First-principles data

[HSE06 (relaxed in HSE06)] one N atom replacing one O atom in a-In2O3, on a fourfold-coordinated O site with In neighbors at 2.17, 2.18, 2.29 and 2.37 Å in the defect-free host (remark: a learned potential made the glass; not checked against measurements, and a related check on crystals missed; the RPA puts such levels lower in energy; one site in one model): (+1/-1) CTL below the CBM = -0.12 eV
[LC-ωPBE-D3(BJ)/SMD//B3LYP-D4] aqueous cleavage of the Si-H bond of Si-H at a corner of a ten-atom cage cut from silicon and capped with H, as on a (111) face (a cluster model of silicon) by F⁻, 3 extra explicit H2O, [etchant] = 1 M, associative pathway (remark: this method missed its lab check): Gibbs energy ΔG of the post-reactive complex relative to the reactants at infinite separation (25 °C) = 19.0 kJ/mol